DFT results

rev-vdW-DF2 predicts that the reaction Co(CO)3(NO)* → Co(CO)2(NO)* + CO* on Al/Co-terminated CoAl(110) precovered with 2.2 CH3CH(CH2)CH3 per nm² (0.91 nm² cell) (remark: this method missed its lab check on clean surfaces' barriers; an adsorbed state may be short-lived; it may split as it lands; the saddle is mainly another motion than the bond's breaking) has a reaction barrier measured from the adsorbed reactant of 0.01 eV.

optB88-vdW//rev-vdW-DF2 gives the reaction MoH2Cp2* → MoH2(Cp)* + (Cp)* on Mo(110) precovered with 10.3 CO per nm² (simulation cell of 1.75 nm² in the surface plane) (remark: the same calculation in rev-vdW-DF2 missed its lab check on clean surfaces' barriers; an adsorbate's ring lies on the surface, and has nearly left its metal; an adsorbed state may be short-lived; the saddle has no imaginary mode on a rigid slab) a reaction barrier measured from the adsorbed reactant of 0.54 eV.

r²SCAN+rVV10//rev-vdW-DF2 predicts that the reaction CHCCHCCHO* → CHCCHCCO* + H* on Rh(100) (remark: the same calculation in rev-vdW-DF2 missed its lab check) has a reaction barrier measured from the adsorbed reactant of 1.02 eV.

RPBE//rev-vdW-DF2 gives the reaction Ru(C6H6)(chd)* → Ru(cyclo[CCHCHCHCHCH])(chd)* + H* on Ru(10-15) precovered with 1.2 chd per nm² (1.69 nm² cell, chd: 1,3-cyclohexadiene) (remark: an adsorbate's ring lies on the surface, and has nearly left its metal) a reaction barrier measured from the adsorbed reactant of 1.06 eV.

RPBE//rev-vdW-DF2 predicts that Ti(CH3)Cl3(ads) → Ti(CH3)Cl2(ads) + Cl(ads) on Al-terminated Al3Ti(110), CH3-precovered at 7.1 nm⁻² (simulation cell of 1.4 nm² in the surface plane) (remark: an adsorbed state may be short-lived; the layer has a lower arrangement that the search missed; the surface itself rearranges; the layer rearranges into a higher form than its reference, and a lower one may exist; the search may have missed a lower arrangement of the layer; the layer is metastable; a lower path may have been missed; only an estimate, as no saddle converged; the reactant is unbound in this method, so this means little) has a reaction barrier measured from the adsorbed reactant of 3.13 eV.

RPBE//rev-vdW-DF2 predicts that the reaction Ti(N(CH3)2)2Cl2* → Ti(N(CH3)2)Cl2* + N(CH3)2* on Si-terminated C54-TiSi2(111) precovered with 8.8 Cl per nm² (simulation cell of 1.36 nm² in the surface plane) (remark: the surface itself rearranges; the layer rearranges into a lower form than its reference; counts from the reactant's rearranged layer; the top may be too high, as its layer is in a higher form than the reactant's; the search may have missed a lower arrangement of the layer; may include a further rebuilding of the surface; DFT didn't follow the whole path; the reactant is unbound in this method, so this means little) has a reaction barrier measured from the adsorbed reactant of 6.48 eV.

r²SCAN+rVV10//rev-vdW-DF2 gives the reaction Pt(CH3)3(Cp)* → Pt(cyclo[CCHCHCHCH])(CH3)3* + H* on Si-terminated PtSi(011) (axes b < a < c) precovered with 5.7 I per nm² (simulation cell of 1.58 nm² in the surface plane) (remark: the same calculation in rev-vdW-DF2 missed its lab check on clean surfaces' barriers; the surface itself rearranges; the layer rearranges into a higher form than its reference, and a lower one may exist) a reaction barrier measured from the adsorbed reactant of 1.96 eV.

optB88-vdW//rev-vdW-DF2 gives the reaction Ru(tmm)(CO)3* → Ru(tmm)(CO)2* + CO* on Al-terminated RuAl(100) precovered with 1.9 tmm per nm² (1.61 nm² cell, tmm: trimethylenemethane) (remark: the same calculation in rev-vdW-DF2 missed its lab check on clean surfaces' barriers) a reaction barrier measured from the adsorbed reactant of 0.31 eV and a transition-state energy relative to the gas-phase reactant of -1.38 eV.

r²SCAN+rVV10//rev-vdW-DF2 predicts that the reaction Co(tmeda)Cl2* → Co(CH3N(CH3)CH2CHN(CH3)CH3)Cl2* + H* on Si-terminated CoSi2(111) (tmeda: tetramethylethylenediamine) (remark: the same calculation in rev-vdW-DF2 missed its lab check; the barrier may be far too high, as the path may not begin at the reactant's lowest pose; only an estimate, as no saddle converged) has a reaction barrier measured from the adsorbed reactant of 1.46 eV and a transition-state energy relative to the gas-phase reactant of -0.84 eV.

rev-vdW-DF2 gives the decomposition of surface-bound RhCl3 to surface-bound RhCl2 and Cl on Si-terminated MnP-type RhSi(011) (b < a < c) bearing a H precoverage of 15.2 per nm² (simulation cell of 1.58 nm² in the surface plane) (remark: this method missed its lab check on clean surfaces' barriers; an adsorbed state may be short-lived; the saddle has no imaginary mode on a rigid slab) a reaction barrier measured from the adsorbed reactant of 0.71 eV.

r²SCAN+rVV10//rev-vdW-DF2 predicts that the elementary step *IrO → *Ir + *O on Ir(100) (remark: the same calculation in rev-vdW-DF2 missed its lab check; a much lower path may exist) has a reaction barrier measured from the adsorbed reactant of 1.69 eV.

optB88-vdW//rev-vdW-DF2 gives the reaction Si2Cl6* → 2 SiCl3* on Ni/Si-terminated NiSi(111) precovered with 1.9 Me-amd per nm² (1.54 nm² cell, Me-amd: N,N'-dimethylacetamidinate) (remark: the same calculation in rev-vdW-DF2 missed its lab check on clean surfaces' barriers; the search may have missed a lower arrangement of the layer; only an estimate, as no saddle converged) a reaction barrier measured from the adsorbed reactant of 0.68 eV and a transition-state energy relative to the gas-phase reactant of -0.25 eV.

optB88-vdW//rev-vdW-DF2 predicts that dissociation of adsorbed cyclo[CCHCHCHCH] into adsorbed cyclo[CCCHCHCH] and adsorbed H on the Al/Cu-terminated η2-CuAl(001) slab (axis convention b < c < a) (remark: the same calculation in rev-vdW-DF2 missed its lab check) has a reaction barrier measured from the adsorbed reactant of 1.86 eV.

r²SCAN+rVV10//rev-vdW-DF2 gives splitting of chemisorbed CH3N(CH3)CH2CH2NCH2 into adsorbed CH3N(CH3)CH2CH2NCH and a hydrogen adatom on Al-terminated Ni2Al3(10-11) (remark: the same calculation in rev-vdW-DF2 missed its lab check) a reaction barrier measured from the adsorbed reactant of 0.77 eV and a transition-state energy relative to the gas-phase reactant of -2.57 eV.

r²SCAN+rVV10//rev-vdW-DF2 predicts that Si2Cl6(ads) → SiCl2SiCl3(ads) + Cl(ads) on Si-terminated TaSi2(10-12), CH3-precovered at 6.5 nm⁻² (simulation cell of 1.53 nm² in the surface plane) (remark: the same calculation in rev-vdW-DF2 missed its lab check on clean surfaces' barriers; the surface itself rearranges; the barrier may be too low, as DFT didn't follow the whole path) has a reaction barrier measured from the adsorbed reactant of 0.87 eV and a transition-state energy relative to the gas-phase reactant of 0.31 eV.

optB88-vdW//rev-vdW-DF2 gives H elimination from adsorbed cyclo[CH2CH2CH2CH2CH2] to adsorbed cyclo[CH2CH2CH2CH2CH] plus adsorbed H on the Al-terminated NiAl(100) surface (remark: the same calculation in rev-vdW-DF2 missed its lab check) a reaction barrier measured from the adsorbed reactant of 0.86 eV and a transition-state energy relative to the gas-phase reactant of 0.39 eV.

RPBE//rev-vdW-DF2 predicts that splitting of chemisorbed CH3CHCH2 into adsorbed CH3CHCH and a hydrogen adatom on Si-terminated Mo5Si3(110) has a reaction barrier measured from the adsorbed reactant of 0.88 eV and a transition-state energy relative to the gas-phase reactant of 0.19 eV.

r²SCAN+rVV10//rev-vdW-DF2 predicts that the reaction Ti(cyclo[CCHCHCHCH])(Cp)* → Ti(Cp)* + cyclo[CCHCHCHCH]* on Si/Ti-terminated Ti5Si3(0001) (remark: the same calculation in rev-vdW-DF2 missed its lab check; run without spin, with rev-vdW-DF2's change with spin added; the program warned about an electronic state; an adsorbate's ring lies on the surface, and has nearly left its metal; the path may rise further; only an estimate, as no saddle converged) has a reaction barrier measured from the adsorbed reactant of 0.66 eV.

r²SCAN+rVV10//rev-vdW-DF2 gives the surface step CHCC* → CH* + C2* on aluminum/copper-terminated θ-CuAl2(101) (remark: the same calculation in rev-vdW-DF2 missed its lab check; the surface itself rearranges) a reaction barrier measured from the adsorbed reactant of 1.37 eV.

RPBE//rev-vdW-DF2 predicts that decomposition of adsorbed Hf(NH2)F4 to adsorbed HfF4 and adsorbed NH2 on Hf/N-terminated HfN(100) has a reaction barrier measured from the adsorbed reactant of 1.38 eV.

optB88-vdW//rev-vdW-DF2 gives the reaction Ta(CH3O)5* → Ta(CH3O)4* + CH3O* on N-terminated ε-TaN(10-11) (remark: the same calculation in rev-vdW-DF2 missed its lab check) a reaction barrier measured from the adsorbed reactant of 0.39 eV and a transition-state energy relative to the gas-phase reactant of -4.41 eV.

RPBE//rev-vdW-DF2 predicts that the SiCl3F* → SiCl2F* + Cl* step on ZrSi2(021) with Si termination and axes c < a < b (remark: DFT didn't follow the whole path; the reactant is unbound in this method, so this means little) has a reaction barrier measured from the adsorbed reactant of 0.64 eV.

RPBE//rev-vdW-DF2 gives the fragmentation of adsorbed Si2Cl6 into adsorbed SiCl2SiCl3 and one chlorine adatom on the Si-terminated (112) face of tetragonal MoSi2 with silicon predeposited at an areal density of 16.9 atoms/nm² (simulation cell of 1.24 nm² in the surface plane) (remark: the surface itself rearranges; the layer rearranges into a lower form than its reference; the layer has a lower arrangement that the search missed; counts from the reactant's rearranged layer; DFT didn't follow the whole path; the reactant is unbound in this method, so this means little) a reaction barrier measured from the adsorbed reactant of 0.68 eV.

r²SCAN+rVV10//rev-vdW-DF2 gives the reaction Hf(N(CH3)2)3(Cp)* → Hf(N(CH3)2)2(Cp)* + N(CH3)2* on Si-terminated HfSi(210) (axes b < c < a) (remark: the same calculation in rev-vdW-DF2 missed its lab check; DFT didn't follow the whole path) a reaction barrier measured from the adsorbed reactant of 0.35 eV and a transition-state energy relative to the gas-phase reactant of -1.45 eV.